First-principles data

[HSE06] GaN, Pb dopant on a Ga site (Pb_{Ga}), lowest formation energy configuration for each q (remark: not checked against measurements): (0/-1) charge transition level above the VBM = 3.06 eV, ∂(ε(0/-1) − E_VBM)/∂P = 21 meV/GPa, d[E_C − ε(0/-1)]/dP = 17 meV/GPa
[DD-RSH-CAM] In3AlAs4 (P-43m), Fe on Al's site, an ordered alloy (remark: spin-orbit coupling matters here, and is left out; less sure for a partly filled d or f shell; this method missed its lab check): (0/-1) charge transition level above the VBM = 0.43 eV, (0/-1) charge transition level below the CBM = 0.72 eV
[HSE06] hexagonal BN, interstitial P atom (P_{i}) (remark: a lower state may be missing; the host's gap may be too narrow; this method missed its lab check): (0/-1) charge transition level above the VBM = 2.79 eV, (0/-1) charge transition level below the CBM = 2.72 eV, (-1/-2) charge transition level above the VBM = 4.91 eV, (-1/-2) charge transition level below the CBM = 0.60 eV
[r2SCAN with HSE06 band edges] cubic CaF2, Sn dopant on a Ca site (Sn_{Ca}) (remark: an unsure finite-size correction; the host's gap may be too narrow): (-2/-3) charge transition level above the VBM = 8.39 eV, (-2/-3) charge transition level below the CBM = 1.06 eV, (-3/-4) charge transition level above the VBM = 9.06 eV, (-3/-4) charge transition level below the CBM = 0.38 eV
[HSE06] α-quartz SiO2 (P3221), C dopant on a Si site complexed with a F dopant on an O site (C_{Si}–F_{O}), lowest formation energy configuration for each q (remark: its two charges lie on unlike sites or axes; not checked against measurements): (0/-1) charge transition level above the VBM = 6.68 eV
[rev-vdW-DF2] Ti on W's site beside a vacancy of S in free-standing monolayer 2H-WS2 (remark: such values missed their lab check): (0/-1) charge transition level above the VBM = 0.67 eV, (0/-1) charge transition level below the CBM = 1.19 eV, ε(0/-1) − E_vac = -5.26 eV, (-1/-2) charge transition level above the VBM = 1.68 eV, (-1/-2) charge transition level below the CBM = 0.18 eV, ε(-1/-2) − E_vac = -4.25 eV
[DD-r2SCAN] anatase TiO2 (I41/amd), Cr dopant on a Ti site (Cr_{Ti}), lowest formation energy configuration for each q (remark: not checked against measurements): (0/-1) charge transition level above the VBM = 1.90 eV, ∂(ε(0/-1) − E_VBM)/∂P = 11 meV/GPa, d[E_C − ε(0/-1)]/dP = -13 meV/GPa
[DD-r2SCAN] zinc-blende SiGe (F-43m), interstitial vanadium atom, alloy with ordered site occupancy, spin-only moment 4 μ_B at charge state +1, 3 μ_B at charge state 0, higher-energy metastable configuration at charge state 0 (remark: a lower electronic state was found): (+1/0) charge transition level above the VBM = 1.05 eV, (+1/0) charge transition level below the CBM = 0.04 eV